DFT results

formula; space group; functional; density ρ [g/cm³]; atomization energy per atom [eV per atom]
Cd3Be12PoTe14; Imm2; r2SCAN+rVV10; 5.48; 3.36